DFT results

monoclinic Mn2TeS6 (space group C2/m) by r²SCAN+SOC => m_orb(Mn) for M ∥ [302] 0.003 μB, orbital magnetic moment of manganese with spins along the b axis 0.005 μB
tetragonal Au2NiFe (space group P4mm) by r²SCAN+SOC => orbital contribution to the Fe magnetic moment with spins oriented along the c axis 0.047 μB, m_orb(Fe) for M ∥ a 0.035 μB
orthorhombic Co3Ti2Zr3 (space group Cmcm) by r²SCAN+SOC => orbital contribution to the Ti magnetic moment with spins oriented along the c axis 0.001 μB
monoclinic ZnRh2Ni6 (space group C2/m) by r²SCAN+SOC => Rh orbital magnetic moment (spin quantization axis along [−0.04 0 1]) 0.050 μB, Rh orbital magnetic moment (spin quantization axis along [1 0 0.38]) 0.052 μB
tetragonal CuBa2N2 (space group I4/mmm) by r²SCAN+SOC => orbital contribution to the Ba magnetic moment with spins oriented along the c axis 0.001 μB, m_orb(Ba) for M ∥ a 0.002 μB
tetragonal NiCo14Cr (space group P4/mmm) by r²SCAN+SOC => orbital contribution to the Ni magnetic moment with spins oriented along the c axis 0.051 μB
monoclinic ZnCo2FeC (space group C2/m) by r²SCAN+SOC => Fe orbital magnetic moment (spin quantization axis along [0.44 0 1]) 0.060 μB, Co orbital magnetic moment (spin quantization axis along [0.44 0 1]) 0.054 μB, Fe orbital magnetic moment (spin quantization axis along [1 0 −0.81]) 0.048 μB, Co orbital magnetic moment (spin quantization axis along [1 0 −0.81]) 0.058 μB
Fe2Ga3 (space group P-3m1) by r²SCAN+SOC => orbital contribution to the Fe magnetic moment with spins oriented along the c axis 0.072 μB, m_orb(Fe) for M ∥ a 0.051 μB
Y2CoC (space group Immm) by r²SCAN+SOC => orbital magnetic moment of yttrium with spins along the b axis -0.005 μB
orthorhombic GaZrFe2 (space group Pmma) by r²SCAN+SOC => orbital contribution to the Zr magnetic moment with spins oriented along the c axis -0.012 μB, orbital contribution to the Ga magnetic moment with spins oriented along the c axis 0.000 μB, m_orb(Zr) for M ∥ a -0.011 μB, m_orb(Ga) for M ∥ a -0.003 μB
tetragonal Ir6MnTi (space group P4/mmm) by r²SCAN+SOC => orbital contribution to the Mn magnetic moment with spins oriented along the c axis 0.069 μB
tetragonal Ir2CoFeTa2Mg2 (space group P-4m2) by r²SCAN+SOC => orbital contribution to the Fe magnetic moment with spins oriented along the c axis 0.079 μB, m_orb(Ta) for M ∥ a -0.008 μB, m_orb(Fe) for M ∥ a 0.063 μB
orthorhombic CrAgGeS3 (space group Cmcm) by r²SCAN+SOC => m_orb(Cr) for M ∥ a -0.020 μB, orbital magnetic moment of chromium with spins along the b axis -0.019 μB
tetragonal FeSr3SbO7 (space group I4mm) by r²SCAN+SOC => orbital contribution to the Fe magnetic moment with spins oriented along the c axis 0.018 μB, m_orb(Fe) for M ∥ [110] 0.017 μB
monoclinic Ir2Co3 (space group C2/m) by r²SCAN+SOC => m_orb(Ir) for M ∥ [1 0 −1] 0.061 μB, orbital magnetic moment of iridium with spins along the b axis 0.075 μB
ZrMn2Pt9 (space group P4/mmm) by r²SCAN+SOC => orbital contribution to the Zr magnetic moment with spins oriented along the c axis 0.008 μB, orbital contribution to the Mn magnetic moment with spins oriented along the c axis 0.023 μB, m_orb(Zr) for M ∥ a 0.010 μB, m_orb(Mn) for M ∥ a 0.023 μB
orthorhombic CoFeY (space group Imma) by r²SCAN+SOC => orbital magnetic moment of yttrium with spins along the b axis -0.010 μB, orbital magnetic moment of iron with spins along the b axis 0.054 μB, orbital contribution to the Y magnetic moment with spins oriented along the c axis -0.011 μB, orbital contribution to the Fe magnetic moment with spins oriented along the c axis 0.054 μB
Co2Ni5Pd2 (space group C2/m) by r²SCAN+SOC => m_orb(Co) for M ∥ [201] 0.089 μB, m_orb(Pd) for M ∥ [201] 0.022 μB, orbital magnetic moment of palladium with spins along the b axis 0.026 μB
tetragonal AgPt3Ni2 (space group P4/mmm) by r²SCAN+SOC => orbital contribution to the Ni magnetic moment with spins oriented along the c axis 0.047 μB, m_orb(Ni) for M ∥ a 0.004 μB
tetragonal Al2NiCo (space group P4/mmm) by r²SCAN+SOC => orbital contribution to the Co magnetic moment with spins oriented along the c axis 0.020 μB, m_orb(Co) for M ∥ a 0.026 μB
V3Mn3Si2 (space group R32) by r²SCAN+SOC => orbital contribution to the Mn magnetic moment with spins oriented along the c axis 0.016 μB, m_orb(Mn) for M ∥ a 0.015 μB
GdY2N3 (space group P-3m1) by r²SCAN+SOC => orbital contribution to the Gd magnetic moment with spins oriented along the c axis 0.011 μB, m_orb(Gd) for M ∥ a 0.012 μB
hexagonal RuFe3Nb2 (space group P6_3/mmc) by r²SCAN+SOC => orbital contribution to the Nb magnetic moment with spins oriented along the c axis 0.003 μB, orbital contribution to the Fe magnetic moment with spins oriented along the c axis 0.053 μB, m_orb(Nb) for M ∥ a 0.001 μB
orthorhombic Ir2Co (space group Immm) by r²SCAN+SOC => orbital magnetic moment of cobalt with spins along the b axis 0.079 μB, orbital magnetic moment of iridium with spins along the b axis 0.017 μB, orbital contribution to the Co magnetic moment with spins oriented along the c axis 0.064 μB, orbital contribution to the Ir magnetic moment with spins oriented along the c axis -0.005 μB